We ran HSE06 hybrid DFT on Bi3NbO7 (C2221) and found that its calculated direct band gap is 3.16 eV and its calculated band gap including spin-orbit coupling is 2.84 eV.
We ran r2SCAN+rVV10 on Bi₂O₁₀Te₂W (C2/c) and found that its calculated density is 7.93 g/cm3, its energy relative to the most stable decomposition products is -10 meV atom⁻¹ and its cohesive energy of the solid is 4.73 eV per atom.
We ran r2SCAN meta-GGA on Ag₄₀Au₁₅Mo (P1) and found that its net magnetization is 0.00 μB per atom.
We ran r2SCAN meta-GGA on a neutral Ga-site vacancy in CsGaP (Immm) and found that its change in net spin moment caused by a single vacancy is 0.00 μ_B.
We ran HSE06 hybrid DFT on Mg4HgS5 (I-4) and found that its calculated band gap Eg is 3.48 eV.
We ran r2SCAN+rVV10 on GeSiTe₃ (P3̄1m) and found that its net magnetization is 0.00 μB per atom.
We ran DFT (PBEsol) on TiTa8 (I4/mmm) and found that its ΔEf is 0.02 eV per atom.
When AlFeGe (I4mm) is calculated with r2SCAN meta-GGA, the calculated band gap Eg is 0.00 eV.